## trigonal HfZr2MoN4 (P3m1, no. 156), titanium at the hafnium position, 1 out of 4
r2SCAN meta-GGA results
a-axis length: 3.074 Å
unit-cell edge length c: 11.02 Å
doped-site bond distance d_avg, averaged over the 6 nearest neighbours: 2.230 Å
relative variation of the volume per atom: -1.072 %

## MgCu2SiS4 (Pmn21), Sb substituting for Mg, 1 in 4
DFT-LDA results
remark: doubtful: it includes the strain energy of another functional's geometry
ΔE_sub: 4.0 eV

## rhombohedral Ag6Cu (R-3, no. 148)
EAM (force field) results
Voigt–Reuss–Hill shear modulus: 33.76 GPa
polycrystalline Young's modulus (Hill): 92.14 GPa
elastic stiffness coefficient c11: 171.5 GPa
elastic stiffness coefficient c12: 90.48 GPa
elastic stiffness coefficient c13: 78.45 GPa
elastic stiffness coefficient c33: 182.1 GPa

## monoclinic strontium tungstate (C2/c, no. 15), lutetium at the strontium position, 1 out of 4
r2SCAN meta-GGA results
computed max. energy gap near EF: 3.742 eV
computed HOMO-LUMO energy gap ΔEHL: 0.089 eV